crystal  space group  theory  G-modulus [GPa]  Young's modulus [GPa]
Ca₃Al₃N₅  P1̄  r²SCAN  65  165
CaPb₃Te₄  Cmmm  r²SCAN  25  62